DFT results

| Formula | Space group | Functional | Remark | ΔEf [eV/atom] |
|---|---|---|---|---|
| Ti3TaNb | C2/m, no. 12 | DFT (r2SCAN) | - | 0.06 |
| RbCdBiCl6 | P312, no. 149 | LAK | doubtful: it includes the strain energy of another functional's geometry | -1.59 |
| Sr2ZnAl3 | Cm, no. 8 | vdW-DF-cx | doubtful: it includes the strain energy of another functional's geometry | -0.29 |
| Rh2Co | P-3m1, no. 164 | r2SCAN+rVV10 | - | 0.04 |
| Mn4FeNi5 | C2/m, no. 12 | MACE-MPA-0 (machine-learned potential) | - | -0.03 |
| HgAlBSnO6 | R3, no. 146 | hybrid DFT (HSE06) | - | -1.79 |
| Zr2TaSeS4Te | Cm | rev-vdW-DF2 | doubtful: it includes the strain energy of another functional's geometry | -1.37 |
| HfWN2 | P-6, no. 174 | DFT (LDA) | doubtful: it includes the strain energy of another functional's geometry | -1.42 |